Q: What does PBEsol give for rhombohedral Ag3NbSe3Te (R3m, rhombohedral)?
A: The bulk modulus is 26 GPa.

Q: What does PET-MAD-S 1.6 (machine-learned potential) give for AgCd2InSe4 (I-42m)?
A: The bulk modulus is 47 GPa.

Q: What does SevenNet-0 (machine-learned potential) give for cubic Nb2Ru6B (Fm-3m, cubic)?
A: The bulk modulus is 236 GPa.

Q: What does SevenNet-l3i5+D3(BJ) (machine-learned potential) give for rhombohedral Zn2TiPbO6 (R3, rhombohedral)?
A: The bulk modulus is 163 GPa.

Task: estimate the PBEsol result for cubic ordered Hf0.75Zr0.25RuSb (P-43m, cubic).
Answer: bulk modulus 154 GPa

Task: estimate the SevenNet-l3i5+D3(BJ) (machine-learned potential) result for orthorhombic ordered Si0.5Ge0.5SSe (Imma, orthorhombic) (remark: doubtful: it relaxed to a cell whose proportions differ from the given one's by over 8%).
Answer: bulk modulus 16 GPa

Q: What does PBEsol give for cubic ScNi4Ga (F-43m, cubic)?
A: The bulk modulus is 173 GPa.

Task: estimate the PBEsol result for cubic Ba4TeO3 (Pm-3m, cubic).
Answer: bulk modulus 49 GPa